Calculated properties

[DFT (PBEsol)] RhAuAg₄ in #47: density of states within about 0.2 eV of the Fermi level = 0.613 states/eV per atom, spin polarisation near the Fermi level = -25.03 %, shear modulus (Hill average) = 43.34 GPa, Young's modulus (Hill average) = 118.3 GPa, largest spin moment on one atom = 0.427 μB, Poisson's ratio (Hill average) = 0.365